First-principles data

LiHS (space group C2) by HSE06 => calculated band gap 5.07 eV
orthorhombic Pt₂YSi (space group Cmcm, No. 63) by PBE => formation energy per atom -1.13 eV atom⁻¹